Task: estimate the r²SCAN result for orthorhombic LaNiCu<sub>2</sub>Ga (space group Imm2, #44).
Answer: spectral width of the indefinite-permittivity range 0.00 eV and ⟨ε<sub>2</sub>^inter⟩ (800–2500 nm) 47

Q: What does r²SCAN give for monoclinic La<sub>3</sub>Cu<sub>2</sub>In<sub>3</sub> (space group C2/m, #12)?
A: The spectral width of the indefinite-permittivity range is 0.00 eV and the ⟨ε<sub>2</sub>^inter⟩ (800–2500 nm) is 37.

Task: estimate the r²SCAN result for tetragonal LaSc<sub>2</sub>Pd<sub>3</sub> (space group P4/mmm, #123).
Answer: spectral width of the indefinite-permittivity range 0.00 eV and ⟨ε<sub>2</sub>^inter⟩ (800–2500 nm) 28

Q: What does r²SCAN give for orthorhombic LaMg<sub>4</sub>Cu<sub>2</sub> (space group Cmmm, #65)?
A: The spectral width of the indefinite-permittivity range is 0.00 eV and the ⟨ε<sub>2</sub>^inter⟩ (800–2500 nm) is 38.

Task: estimate the r²SCAN result for rhombohedral Ir<sub>3</sub>Zn<sub>2</sub>Ga<sub>2</sub> (space group R-3m, #166).
Answer: spectral width of the indefinite-permittivity range 0.00 eV and ⟨ε<sub>2</sub>^inter⟩ (800–2500 nm) 44

Q: What does r²SCAN give for rhombohedral RhIr<sub>2</sub>Sn<sub>4</sub> (space group R-3m, #166)?
A: The spectral width of the indefinite-permittivity range is 0.00 eV and the ⟨ε<sub>2</sub>^inter⟩ (800–2500 nm) is 29.

Task: estimate the r²SCAN result for ScZrGe4 (space group Amm2).
Answer: spectral width of the indefinite-permittivity range 0.00 eV and ⟨ε<sub>2</sub>^inter⟩ (800–2500 nm) 36

Task: estimate the r²SCAN result for hexagonal SrRh<sub>2</sub>Zn<sub>3</sub> (space group P6/mmm, #191).
Answer: spectral width of the indefinite-permittivity range 0.00 eV and ⟨ε<sub>2</sub>^inter⟩ (800–2500 nm) 35